r²SCAN gives HfGeO4 (space group I41/a) (at 600 K) a lattice thermal conductivity of 6.2 W/(m K), an isotopically pure lattice thermal conductivity of 6.3 W/(m K), a lattice thermal conductivity in 100 nm grains of 4.6 W/(m K), a lattice thermal diffusivity of 1.7 mm²/s, an isochoric heat capacity of 3.63 MJ/(m³ K) and a heat capacity weighted anharmonic linewidth percent of frequency of 2.4.

r²SCAN gives BaC<sub>4</sub>O<sub>4</sub> (space group I4/mcm) (at 600 K) a lattice thermal conductivity (a) of 1.5 W/(m K), a lattice thermal conductivity (b) of 1.5 W/(m K) and a lattice thermal conductivity (c) of 2.3 W/(m K).

r²SCAN gives Mg2Al3CrS8 (space group R-3m) (at 300 K) a lattice thermal conductivity of 12 W/(m K), an isotopically pure lattice thermal conductivity of 12 W/(m K), a lattice thermal conductivity in 100 nm grains of 6.7 W/(m K), a lattice thermal diffusivity of 6.5 mm²/s, an isochoric heat capacity of 1.90 MJ/(m³ K) and a heat capacity weighted anharmonic linewidth percent of frequency of 1.1.

r²SCAN+rVV10 gives Sc<sub>2</sub>GeTe<sub>4</sub> (space group C2/m) (at 300 K) a lattice thermal conductivity of 1.2 W/(m K), an isotopically pure lattice thermal conductivity of 1.2 W/(m K), a lattice thermal conductivity in 100 nm grains of 0.97 W/(m K), a lattice thermal diffusivity of 0.86 mm²/s, an isochoric heat capacity of 1.36 MJ/(m³ K) and a heat capacity weighted anharmonic linewidth percent of frequency of 4.2.

r²SCAN gives La6NiGe2S14 (space group P3) (at 600 K) a lattice thermal conductivity (a) of 0.84 W/(m K), a lattice thermal conductivity (b) of 0.84 W/(m K) and a lattice thermal conductivity (c) of 1.0 W/(m K).

r²SCAN+U predicts that CoSc<sub>2</sub>O<sub>4</sub> (space group Fd-3m) (at 600 K) has a lattice thermal conductivity of 8.3 W/(m K), an isotopically pure lattice thermal conductivity of 8.3 W/(m K), a lattice thermal conductivity in 100 nm grains of 5.4 W/(m K), a lattice thermal diffusivity of 2.6 mm²/s, an isochoric heat capacity of 3.23 MJ/(m³ K) and a heat capacity weighted anharmonic linewidth percent of frequency of 3.4.

r²SCAN gives ZnGa2GeN4 (space group I-42m) (at 300 K) a lattice thermal conductivity of 86 W/(m K), an isotopically pure lattice thermal conductivity of 95 W/(m K), a lattice thermal conductivity in 100 nm grains of 27 W/(m K), a lattice thermal diffusivity of 33 mm²/s, an isochoric heat capacity of 2.57 MJ/(m³ K) and a heat capacity weighted anharmonic linewidth percent of frequency of 0.39.

r²SCAN predicts that Sr<sub>2</sub>Mg(BO<sub>3</sub>)<sub>2</sub> (space group C2/m) (at 600 K) has a lattice thermal conductivity of 2.4 W/(m K), an isotopically pure lattice thermal conductivity of 2.5 W/(m K), a lattice thermal conductivity in 100 nm grains of 2.1 W/(m K), a lattice thermal diffusivity of 0.76 mm²/s, an isochoric heat capacity of 3.17 MJ/(m³ K) and a heat capacity weighted anharmonic linewidth percent of frequency of 4.6.

r²SCAN predicts that perovskite SrHfS<sub>3</sub> (at 300 K) has a lattice thermal conductivity of 2.2 W/(m K), an isotopically pure lattice thermal conductivity of 2.2 W/(m K), a lattice thermal conductivity in 100 nm grains of 1.6 W/(m K), a lattice thermal diffusivity of 1.3 mm²/s, an isochoric heat capacity of 1.65 MJ/(m³ K) and a heat capacity weighted anharmonic linewidth percent of frequency of 2.9.

r²SCAN predicts that SrSc<sub>2</sub>O<sub>4</sub> (space group Fd-3m) (at 300 K) has a lattice thermal conductivity of 7.7 W/(m K), an isotopically pure lattice thermal conductivity of 7.7 W/(m K), a lattice thermal conductivity in 100 nm grains of 5.5 W/(m K), a lattice thermal diffusivity of 3.3 mm²/s, an isochoric heat capacity of 2.34 MJ/(m³ K) and a heat capacity weighted anharmonic linewidth percent of frequency of 2.9.

r²SCAN+rVV10 predicts that Ba<sub>6</sub>PdS<sub>5</sub> (space group C2/m) (at 600 K) has a lattice thermal conductivity of 2.0 W/(m K), an isotopically pure lattice thermal conductivity of 2.0 W/(m K), a lattice thermal conductivity in 100 nm grains of 1.3 W/(m K), a lattice thermal diffusivity of 1.6 mm²/s, an isochoric heat capacity of 1.25 MJ/(m³ K) and a heat capacity weighted anharmonic linewidth percent of frequency of 4.9.

r²SCAN gives BaCaFeN<sub>2</sub> (space group C2/m) (at 600 K) a lattice thermal conductivity of 3.0 W/(m K), an isotopically pure lattice thermal conductivity of 3.0 W/(m K), a lattice thermal conductivity in 100 nm grains of 2.0 W/(m K), a lattice thermal diffusivity of 1.5 mm²/s, an isochoric heat capacity of 2.01 MJ/(m³ K) and a heat capacity weighted anharmonic linewidth percent of frequency of 4.5.

r²SCAN+rVV10 gives ThNI (space group P4/nmm) (at 600 K) a lattice thermal conductivity of 4.0 W/(m K), an isotopically pure lattice thermal conductivity of 4.0 W/(m K), a lattice thermal conductivity in 100 nm grains of 3.3 W/(m K), a lattice thermal diffusivity of 2.6 mm²/s, an isochoric heat capacity of 1.53 MJ/(m³ K) and a heat capacity weighted anharmonic linewidth percent of frequency of 1.9.

r²SCAN+U+rVV10 gives MoCl<sub>3</sub> (space group P-31c) (at 600 K) a lattice thermal conductivity of 1.7 W/(m K), an isotopically pure lattice thermal conductivity of 1.7 W/(m K), a lattice thermal conductivity in 100 nm grains of 1.5 W/(m K), a lattice thermal diffusivity of 1.0 mm²/s, an isochoric heat capacity of 1.67 MJ/(m³ K) and a heat capacity weighted anharmonic linewidth percent of frequency of 2.9.

r²SCAN gives W<sub>2</sub>O<sub>3</sub>(PO<sub>4</sub>)<sub>2</sub> (space group Pnma) (at 600 K) a lattice thermal conductivity of 1.8 W/(m K), an isotopically pure lattice thermal conductivity of 1.8 W/(m K), a lattice thermal conductivity in 100 nm grains of 1.6 W/(m K), a lattice thermal diffusivity of 0.65 mm²/s, an isochoric heat capacity of 2.70 MJ/(m³ K) and a heat capacity weighted anharmonic linewidth percent of frequency of 4.1.

r²SCAN+U gives NbVO<sub>4</sub> (space group C2/m) (at 600 K) a lattice thermal conductivity of 6.4 W/(m K), an isotopically pure lattice thermal conductivity of 6.4 W/(m K), a lattice thermal conductivity in 100 nm grains of 4.9 W/(m K), a lattice thermal diffusivity of 2.2 mm²/s, an isochoric heat capacity of 2.97 MJ/(m³ K) and a heat capacity weighted anharmonic linewidth percent of frequency of 3.3.